{"formula": "Hf4GaC2Te", "sg": "P-6m2", "xc": "DFT-r2SCAN", "ε2^inter(3 eV)": 9.6, "ε2^inter(5 eV)": 10}
{"formula": "Y2Pd15Ag2", "sg": "R-3m", "xc": "DFT-r2SCAN", "ε2^inter(0.5 eV)": 88, "ε2^inter(0.75 eV)": 57, "ε2^inter(1 eV)": 43, "ε2^inter(1.25 eV)": 30, "ε2^inter(1.5 eV)": 23, "ε2^inter(2 eV)": 17}
{"formula": "Y2IrAu3Ga4", "sg": "P-4m2", "xc": "DFT-r2SCAN", "ε2^inter(3 eV)": 12, "ε2^inter(5 eV)": 6.8}
{"formula": "BaSrIn6", "sg": "Pmm2", "xc": "DFT-r2SCAN", "ε2^inter(3 eV)": 15, "ε2^inter(5 eV)": 3.1}
{"formula": "CaTiVIr2", "sg": "I-4m2", "xc": "DFT-r2SCAN", "ε2^inter(0.5 eV)": 64, "ε2^inter(0.75 eV)": 43, "ε2^inter(1 eV)": 21, "ε2^inter(1.25 eV)": 18, "ε2^inter(1.5 eV)": 18, "ε2^inter(2 eV)": 16}
{"formula": "La2Al", "sg": "Pnma", "xc": "DFT-r2SCAN", "ε2^inter(3 eV)": 11, "ε2^inter(5 eV)": 5.1}
{"formula": "Ag3IrI2Cl6", "sg": "C2/m", "xc": "r²SCAN+rVV10", "ε2^inter(3 eV)": 1.6, "ε2^inter(5 eV)": 2.9}
{"formula": "La5CoAu2", "sg": "Pbam", "xc": "DFT-r2SCAN", "ε2^inter(0.5 eV)": 88, "ε2^inter(0.75 eV)": 50, "ε2^inter(1 eV)": 35, "ε2^inter(1.25 eV)": 30, "ε2^inter(1.5 eV)": 27, "ε2^inter(2 eV)": 20}
{"formula": "Ta15Ru", "sg": "Pm-3m", "xc": "DFT-r2SCAN", "ε2^inter(3 eV)": 16, "ε2^inter(5 eV)": 13}
{"formula": "Sc2MgS", "sg": "R-3m", "xc": "DFT-r2SCAN", "ε2^inter(0.5 eV)": 41, "ε2^inter(0.75 eV)": 48, "ε2^inter(1 eV)": 31, "ε2^inter(1.25 eV)": 17, "ε2^inter(1.5 eV)": 16, "ε2^inter(2 eV)": 16}
{"formula": "Nb4Ru4Ir5", "sg": "I4/m", "xc": "DFT-r2SCAN", "ε2^inter(3 eV)": 30, "ε2^inter(5 eV)": 13}
{"formula": "LaY3Bi4", "sg": "Cmmm", "xc": "r²SCAN+rVV10", "ε2^inter(0.5 eV)": 2.8, "ε2^inter(0.75 eV)": 1.8, "ε2^inter(1 eV)": 12, "ε2^inter(1.25 eV)": 16, "ε2^inter(1.5 eV)": 14, "ε2^inter(2 eV)": 13}